Simulation summary

tetragonal AgCu$_2$TeSe$_4$ (space group I$\bar{4}$2m, no. 121) by r2SCAN+rVV10 (remark: elastically unstable) => elastic stiffness C11 65.7 GPa, elastic stiffness C12 56.3 GPa, elastic stiffness C13 55.6 GPa, elastic stiffness C33 75.3 GPa, elastic stiffness C44 -2.6 GPa, elastic stiffness C66 20.0 GPa